## monoclinic PtSO4(110) slab (space group C2/c, no. 15)
DFT (r2SCAN) results
ionization energy: 7.24 eV

## rhombohedral GaCu2Ba(11-26) slab (space group R-3m, no. 166)
DFT (r2SCAN) results
γ_surf: 0.83 J m⁻²

## LuMnRu (space group Imma)
DFT (r2SCAN) results
largest local moment: 3.47 Bohr magnetons
μ_0M_s: 0.00 T
absolute value of the spin polarization at EF: 0.00 %
energy advantage of parallel spin alignment over the best alternative arrangement: -192 meV per magnetic atom

## orthorhombic AlNaK2P2 (space group Ibam, no. 72)
hybrid DFT (HSE06) results
net magnetic moment μ: 0.00 Bohr magnetons per atom

## rhombohedral HfZnO3 (space group R3c, no. 161)
DFT (r2SCAN) results
density: 8.40 g/cm^3
E_hull (compound itself excluded from the hull): 70 meV per atom
E_coh: 6.14 eV per atom

## hexagonal CaOHCl (space group P63mc, no. 186)
r²SCAN+rVV10 results
bulk modulus B0: 49 GPa

## trigonal Ti9O2N4(11-23) slab (space group P-3c1, no. 165)
DFT (r2SCAN) results
γ_surf: 2.06 J m⁻²

## sulvanite-type TaCu3S4, carriers: holes
HSE06 with spin-orbit coupling where it matters, at 300 K results
HSE06 density-of-states hole mass mdh: 1.27 m_0

## Er4Sb3Se (space group R-3m), (01-18) surface
RPBE results
RPBE adsorption energy of H: 0.05 eV

## tetragonal V5SiC2 (space group I4/mcm, no. 140)
DFT-PBEsol results
V/N: 10.4 Å3/atom

## BiCrSb14Te24 (space group Cm)
r²SCAN+rVV10 results
shear elastic modulus: 19 GPa
Young modulus: 47 GPa

## Hf5Si3N (space group P63/mcm)
r²SCAN+rVV10 results
bulk modulus B0: 176 GPa

## monoclinic Ti5N2 (space group C2/c, no. 15)
DFT-PBEsol results
net magnetic moment μ: 0.00 Bohr magnetons per atom

## tetragonal Pd3Sc5(001) slab (space group P4/mmm, no. 123)
DFT (r2SCAN) results
γ_surf: 1.22 J m⁻²

## CdSbAs (space group P3m1), (01-11) surface
r²SCAN+rVV10 results
γ_surf: 0.47 J m⁻²

## rhombohedral Fe6ZrGe4 (space group R-3m, no. 166)
DFT (r2SCAN) results
largest local moment: 2.72 Bohr magnetons
μ_0M_s: 0.00 T
absolute value of the spin polarization at EF: 0.00 %
energy advantage of parallel spin alignment over the best alternative arrangement: -14 meV per magnetic atom

## InS (space group P63/mmc), (0001) surface
r²SCAN+rVV10 results
γ_surf: 0.13 J m⁻²

## orthorhombic Al5Sb3Te3 (space group Pmm2, no. 25)
the study of doping limits (r²SCAN+rVV10, against HSE06's band edges) results
n-type dopability limit below the conduction-band minimum (CBM): 0.25 eV
p-type doping limit relative to the valence band maximum: -0.03 eV
lesser of the p-type doping limit above EV and the n-type doping limit below EC: -0.03 eV

## monoclinic Bi2AsS2 (space group C2/m, no. 12)
rev-vdW-DF2 results
density: 7.16 g/cm^3
E_hull (compound itself excluded from the hull): 22 meV per atom

## inverse perovskite Ba3SiO
the study of doping limits (r²SCAN+rVV10, against HSE06's band edges) results
p-type doping limit relative to the valence band maximum: -0.12 eV

## monoclinic W2BiAgO8 (space group C2/m, no. 12)
DFT (r2SCAN) results
V/N: 13.4 Å3/atom

## cubic Co6Y12Si(211) slab (space group Im-3, no. 204)
DFT (r2SCAN) results
γ_surf: 1.25 J m⁻²

## orthorhombic InZn2PN4 (space group Pmn21, no. 31)
hybrid DFT (HSE06) results
calculated VBM–CBM gap: 2.81 eV

## monoclinic Ga2Ge2O7 (space group P21/c, no. 14)
hybrid DFT (HSE06) results
net magnetic moment μ: 0.00 Bohr magnetons per atom

## orthorhombic GaCdSbTe (space group I212121, no. 24)
hybrid DFT (HSE06) results
calculated minimum direct band gap: 0.98 eV
calculated energy gap including spin-orbit interaction: 0.73 eV

## rhombohedral Lu4Sr3O9 (space group R3, no. 146)
DFT (r2SCAN) results
shear elastic modulus: 57 GPa
Young modulus: 150 GPa

## orthorhombic CdCu2SiS4 (space group Pmn21, no. 31)
hybrid DFT (HSE06) results
calculated VBM–CBM gap: 2.38 eV
expt.: band gap = 2.45 eV (wurtz-stannite, 300 K, indirect)

## rhombohedral Cd3Cu2P10 (space group R3m, no. 160)
hybrid DFT (HSE06) results
calculated VBM–CBM gap: 1.49 eV

## YBi4Te7 (space group P-3m1)
r²SCAN+rVV10 results
density: 7.22 g/cm^3
E_hull (compound itself excluded from the hull): 75 meV per atom
E_coh: 3.13 eV per atom
DOS(EF): 0.39 per eV per atom

## mullite-type Al5O9B(010) slab
DFT (r2SCAN) results
ionization energy: 7.48 eV

## monoclinic Co2P2O7(100) slab (space group P21/c, no. 14)
r²SCAN+U+rVV10 results
γ_surf: 0.99 J m⁻²

## HfO2 (space group Pca21), Cr on Hf's site
the study of a defect in HSE06 (in r²SCAN's lattice) results
donor level below the CBM (HSE06): 5.09 eV
acceptor transition level of the defect above the valence band maximum (HSE06): 1.56 eV